According to AM05, Ru5Cr (Cmmm, #65) (remark: doubtful: it includes the strain energy of another functional's geometry) has an E_form of 0.13 eV atom⁻¹.